formula & space group & system & theory & atomic volume [Å3/atom] \\
\hline
InAl₃Sb₃As & P3m1 & -1% biaxial strain in the (11-20) plane & r2SCAN & 28.7 \\
Ge2Si11C & Imm2 & - & PBEsol & 18.7 \\